- Ag7Co3 (C2/m, #12): PET-OMat-S (machine-learned potential) softest optical mode frequency at q = 0 (negative if unstable) 38.79 cm⁻¹